Calculated properties

Ru5Cr8, (10-11)-cut slab, ≈8 Å thick, Cr → Ta substitution at the outermost Cr sites | HISS | work function 4.15 eV